compound & symmetry & system & theory & remark & result \\
\hline
Ca2Co3O8 & C2/m, #12 & N atom occupying an O lattice site (site 1 of 3), substitution level 1/16 & r2SCAN & - & electronic density of states near the Fermi level (within about 0.4 eV) 0.271 states/eV per atom; degree of spin polarisation around EF -91.99 %; net magnetic moment of the simulation cell (spin only) 7 μ_B; largest single-site spin moment (m_max) 0.901 μ_B \\
NiAu4Cu2 & I4/mmm, #139 & - & PBEsol & - & electronic density of states near the Fermi level (within about 0.4 eV) 0.464 states/eV per atom; isotropic shear modulus μ (Hill approximation) 51.04 GPa; VRH Young's modulus 138.4 GPa; C11 242.0 GPa; C12 121.0 GPa; C13 141.2 GPa \\
Y8SbTe4Se3 & R-3m & neutral Y vacancy (next to 3 Se and 3 Te), 32-atom cell & rev-vdW-DF2 & - & electronic density of states near the Fermi level (within about 0.4 eV) 0.445 states/eV per atom \\
Ti2ZnAl & P4/mmm, #123 & neutral missing Al atom, simulation box of 32 atoms & r2SCAN & - & electronic density of states near the Fermi level (within about 0.4 eV) 0.924 states/eV per atom \\
NaGdCoWO6 & P21 & Cu substituting for Co, 1 in 4 & r2SCAN & doubtful: the cell isn't fully relaxed & electronic density of states near the Fermi level (within about 0.4 eV) 0.134 states/eV per atom; degree of spin polarisation around EF -98.95 %; net magnetic moment of the simulation cell (spin only) 38 μ_B; largest single-site spin moment (m_max) 6.925 μ_B \\
D019 Fe3Ga & P63/mmc & Sc substituting for Ga, 1 in 6 & PBEsol & - & electronic density of states near the Fermi level (within about 0.4 eV) 0.898 states/eV per atom; degree of spin polarisation around EF -19.08 %; net magnetic moment of the simulation cell (spin only) 38.79 μ_B; largest single-site spin moment (m_max) 2.232 μ_B \\
Zr5ZnSb3 & P63/mcm, #193 & neutral Zr-on-Zn antisite defect, simulation box of 36 atoms & PBEsol & - & electronic density of states near the Fermi level (within about 0.4 eV) 0.611 states/eV per atom \\
LaIr2CoAl4 & R-3m, #166 & - & LDA & - & electronic density of states near the Fermi level (within about 0.4 eV) 0.441 states/eV per atom \\